Calculated properties

## InGaZnO$_4$ with an amorphous structure, reaction In-O + HCl → In-Cl + H-O of one molecule with one In-O bond, typical site, 2.2 Å In–O bond between the attacked In (bonded to 5 O) and the leaving O (bonded to 2 Zn and 2 In, at 103°, 104° and 105° to the bond), product side
r2SCAN+rVV10 results
remark: a learned potential made the glass; other bonds change too; the molecule falls apart with no barrier
distance from the attacked In to the leaving O: 3.74 Å
distance from the attacked In to the molecule's Cl: 2.64 Å
distance from the molecule's Cl to the transferred H: 3.05 Å
distance from the leaving O to the transferred H: 0.98 Å